{"formula": "beta-dimolybdenum nitride", "case": "+1.2% shear strain between [110] and [001]", "xc": "vdW-DF", "density of states within about 0.2 eV of the Fermi energy [states/eV per atom]": 0.711}
{"formula": "Cs3 Os1 S4", "sg": "I4/mmm, No. 139", "xc": "TASK", "density of states within about 0.2 eV of the Fermi energy [states/eV per atom]": 0.648, "near-E_F spin polarization [%]": 96.12, "highest spin moment of any atom [μ_B]": 0.919}
{"formula": "Np3 Tl1", "sg": "Pm-3m, No. 221", "xc": "LDA", "density of states within about 0.2 eV of the Fermi energy [states/eV per atom]": 3.536, "average electron speed at the Fermi level [10⁵ m/s]": 1.266, "near-E_F spin polarization [%]": 24.71, "highest spin moment of any atom [μ_B]": 2.320}
{"formula": "FeCoPtNi", "sg": "Pmmm", "xc": "vdW-DF", "density of states within about 0.2 eV of the Fermi energy [states/eV per atom]": 0.706, "average electron speed at the Fermi level [10⁵ m/s]": 3.717, "near-E_F spin polarization [%]": -42.65, "highest spin moment of any atom [μ_B]": 2.818}
{"formula": "Pd3 S5 Se1", "sg": "R3, No. 146", "case": "+1% biaxial strain in the (0001) plane", "xc": "optB88-vdW", "density of states within about 0.2 eV of the Fermi energy [states/eV per atom]": 0.349}
{"formula": "MnCo2Pd", "sg": "P3m1", "xc": "HSEsol", "density of states within about 0.2 eV of the Fermi energy [states/eV per atom]": 0.285, "near-E_F spin polarization [%]": -18.32, "highest spin moment of any atom [μ_B]": 3.960}
{"formula": "hexagonal palladium monotelluride", "xc": "rVV10", "density of states within about 0.2 eV of the Fermi energy [states/eV per atom]": 0.540, "average electron speed at the Fermi level [10⁵ m/s]": 5.557}
{"formula": "In1 Sb2 Zn2", "sg": "I4/mmm, No. 139", "xc": "r2SCAN", "density of states within about 0.2 eV of the Fermi energy [states/eV per atom]": 0.304}
{"formula": "Al4 Cu2 Rh1", "sg": "Cmmm, No. 65", "xc": "rSCAN", "density of states within about 0.2 eV of the Fermi energy [states/eV per atom]": 0.229}
{"formula": "Au5 Sn1 Zn4", "sg": "P4/mmm, No. 123", "xc": "r2SCAN", "remark": "doubtful", "density of states within about 0.2 eV of the Fermi energy [states/eV per atom]": 0.264}
{"formula": "O1 Pd1 S2 Sr1", "sg": "Cmcm, No. 63", "xc": "r2SCAN+rVV10", "density of states within about 0.2 eV of the Fermi energy [states/eV per atom]": 0.408}
{"formula": "Ag1 Pt7", "sg": "Fm-3m, No. 225", "xc": "PBEsol", "remark": "doubtful", "density of states within about 0.2 eV of the Fermi energy [states/eV per atom]": 1.242}
{"formula": "Ir3 W2 Zn1", "sg": "P4/mmm, No. 123", "xc": "optB88-vdW", "density of states within about 0.2 eV of the Fermi energy [states/eV per atom]": 0.467}
{"formula": "B1 Ca1 Pb2 Ru2", "sg": "P4/mmm, No. 123", "xc": "LDA", "density of states within about 0.2 eV of the Fermi energy [states/eV per atom]": 0.365}
{"formula": "CoTi2S4", "sg": "C2/m", "case": "at 6 GPa", "xc": "r2SCAN", "density of states within about 0.2 eV of the Fermi energy [states/eV per atom]": 0.552}
{"formula": "Nb4CrMoB4", "sg": "P4/m", "case": "on the lattice of Nb4CrFeB4", "xc": "HSE06", "density of states within about 0.2 eV of the Fermi energy [states/eV per atom]": 0.256}